{"compound": "Mn₂Pd₆B", "space_group": "Fm-3m, no. 225", "system": "(331) slab", "method": "r2SCAN", "specific surface energy [J m⁻²]": 1.8}
{"compound": "OsTeS", "space_group": "P2₁3, no. 198", "method": "r2SCAN", "magnetic moment per atom [μ_B/atom]": 0.0}
{"compound": "Ti2AgN", "space_group": "P-3m1", "method": "r2SCAN", "mass per unit volume [g/cc]": 6.63, "energy above the convex hull of competing phases [meV/atom]": 61, "cohesive energy (E_coh) [eV per atom]": 5.29, "total density of states (TDOS) at EF [per eV per atom]": 0.76}
{"compound": "ZrGa₂", "space_group": "Cmmm, no. 65", "method": "r2SCAN", "mass per unit volume [g/cc]": 7.21, "energy above the convex hull of competing phases [meV/atom]": 25, "total density of states (TDOS) at EF [per eV per atom]": 0.31}
{"compound": "W₄Sb(N₂)(N₃)₂₃", "space_group": "P1, no. 1", "method": "HSE06+D3", "energy above the convex hull of competing phases [meV/atom]": 779}
{"compound": "BeGe₂B₂O₈", "space_group": "I4₁/acd, no. 142", "system": "(101) slab", "method": "r2SCAN", "specific surface energy [J m⁻²]": 1.1}
{"compound": "CuGaGeTe4", "space_group": "I-4", "method": "r2SCAN+rVV10", "formation enthalpy [eV per atom]": -0.2}
{"compound": "KBa(NH)(NH₂)", "space_group": "P2₁/m, no. 11", "method": "G0W0@r2SCAN", "computed G₀W₀ quasiparticle band gap [eV]": 2.95}
{"compound": "Ni₂Al₂Si", "space_group": "P-3m1, no. 164", "method": "r2SCAN", "mass per unit volume [g/cc]": 5.13, "energy above the convex hull of competing phases [meV/atom]": 15, "cohesive energy (E_coh) [eV per atom]": 4.82, "total density of states (TDOS) at EF [per eV per atom]": 0.24}
{"compound": "Zn₂AuAlS₄", "space_group": "R-3m, no. 166", "method": "r2SCAN", "mass per unit volume [g/cc]": 5.07, "energy above the convex hull of competing phases [meV/atom]": 31, "cohesive energy (E_coh) [eV per atom]": 3.61}
{"compound": "BaSn₃", "space_group": "P6₃/mmc, no. 194", "method": "r2SCAN", "magnetic moment per atom [μ_B/atom]": 0.0}
{"compound": "In2TiO5", "space_group": "Cmcm", "method": "HSE06", "computed energy gap [eV]": 4.2}
{"compound": "La₂Pa", "space_group": "I4/mmm, no. 139", "method": "r2SCAN+rVV10", "mass per unit volume [g/cc]": 9.16, "energy above the convex hull of competing phases [meV/atom]": 137, "cohesive energy (E_coh) [eV per atom]": 4.97, "total density of states (TDOS) at EF [per eV per atom]": 1.02}
{"compound": "Cd₂Sn₃S₈", "space_group": "R-3m, no. 166", "method": "HSE06+D3", "magnetic moment per atom [μ_B/atom]": 0.0}
{"compound": "MnSc₃Zr₄N₈", "space_group": "C222, no. 21", "method": "r2SCAN", "magnetic moment per atom [μ_B/atom]": 0.0}
{"compound": "Cr₃(BO₃)₂", "space_group": "Pnnm, no. 58", "method": "HSE06", "volume [A^3/atom]": 10}